Simulation summary

PBEsol predicts that In₂AlGaN₃As (Cm) has a formation enthalpy of -0.20 eV atom⁻¹. r²SCAN+SOC gives YLi₅F₈ (I4̄m2) a formation enthalpy of -3.48 eV atom⁻¹. SOGGA11 predicts that Ag₅BiF₈ (C2/m) (remark: doubtful: it includes the strain energy of another functional's geometry) has a formation enthalpy of -1.15 eV atom⁻¹. GAM gives Cu₂HgSiS₄ (I4̄2m) a formation enthalpy of -0.28 eV atom⁻¹. HSE06 gives Hf₃NiIr₂Cu₃Al₃ (Imm2) a formation enthalpy of -0.67 eV atom⁻¹. HSE06 gives BaSrCl4 (R-3m) a formation enthalpy of -2.73 eV atom⁻¹. LDA predicts that In₃P₂Sb (P3m1) (remark: doubtful: it includes the strain energy of another functional's geometry) has a formation enthalpy of -0.12 eV atom⁻¹. PBEsol predicts that TiTaNb₂ (Fm3̄m) has a formation enthalpy of 0.03 eV atom⁻¹. SevenNet-0 (machine-learned potential) gives Ge₂MgSe₂Te (Immm) a formation enthalpy of -0.44 eV atom⁻¹. rev-vdW-DF2 predicts that HfZr2GeO8 (P-42m) (remark: doubtful: it includes the strain energy of another functional's geometry) has a formation enthalpy of -3.25 eV atom⁻¹. PBEsol predicts that Sc₉Hf₂Zr (Immm) has a formation enthalpy of 0.05 eV atom⁻¹. MACE-MPA-0 (machine-learned potential) gives LiSr₂AgP₂ (P6̄m2) a formation enthalpy of -0.87 eV atom⁻¹.